{"compound": "PdMgO3", "space_group": "R-3", "method": "r²SCAN", "atomic volume [Å^3/atom]": 11}
{"compound": "Ag3Pd2Pt", "space_group": "P-3m1", "system": "neutral silver antisite on the platinum site, 36-atom simulation cell, with respect to the elemental phases", "method": "r²SCAN-L", "remark": "doubtful: it includes the strain energy of another functional's geometry", "energy of formation [eV]": -0.1}
{"compound": "ZnAuPdSc (110) surface", "space_group": "F-43m", "system": "9.0 Å thick", "method": "HISS+SOC", "calculated band gap [eV]": 0.0}
{"compound": "Pt2Hf2Sc", "space_group": "P4/mbm", "system": "magnesium on the scandium site, 1 of 6 replaced", "method": "r²SCAN+SOC", "substitution energy [eV]": 0.2}
{"compound": "ordered Sn0.5Ge0.5Se", "space_group": "Cm", "system": "neutral tin-site vacancy (site 2 of 4), 48-atom simulation cell, with respect to the elemental phases", "method": "PET-MAD-S 1.6 (machine-learned potential)", "remark": "doubtful: the cells may differ in a second way, such as a distortion that only some of them made, so their differences needn't come from the stated change", "energy of formation [eV]": 0.2}
{"compound": "WTi", "space_group": "R3", "system": "tantalum on the tungsten site (12-fold site), 1 of 16 replaced", "method": "r²SCAN", "a-axis lattice constant [Å]": 7.183, "length of lattice vector c [Å]": 8.787, "average bond length at the dopant site (12 nearest neighbors) [Å]": 2.867, "volume change per atom [%]": 0.568}
{"compound": "KC2N5H4O6", "space_group": "P1", "system": "two-dimensional structure, N = 2 layers", "method": "rVV10", "remark": "doubtful", "VBM depth below vacuum [eV]": 5.3}
{"compound": "MgSnP", "space_group": "P4/nmm", "method": "GGA-PBEsol", "density of electronic states g(E) within roughly 0.2 eV on either side of the Fermi level [states/eV per atom]": 0.244, "GH [GPa]": 18.02, "isotropic Young's modulus in the Voigt–Reuss–Hill (VRH) scheme [GPa]": 47.05, "second-order elastic constant C11 [GPa]": 58.87, "second-order elastic constant C12 [GPa]": 39.78, "second-order elastic constant C13 [GPa]": 23.67}
{"compound": "Pd6La2B", "space_group": "P-3m1", "system": "neutral boron self-interstitial, supercell size: 27 atoms", "method": "MS0", "density of electronic states g(E) within roughly 0.4 eV on either side of the Fermi level [states/eV per atom]": 0.277}
{"compound": "GaAuSe2 (101) surface", "space_group": "I-42m", "system": "10.3 Å thick", "method": "HSE", "surface energy [J m-2]": 0.2}
{"compound": "LaOH (110) surface", "space_group": "F-43m", "system": "9.9 Å thick", "method": "HSE12s", "electron affinity χ [eV]": 0.9}
{"compound": "NiZrGe (010) surface", "space_group": "Pnma", "system": "3.9 Å thick", "method": "GGA-PBEsol", "calculated band gap [eV]": 0.0}